DFT results

At the GGA-PBEsol level, orthorhombic Ag2PdSn (Pmn21, #31) shows a formation energy of -0.22 eV atom⁻¹.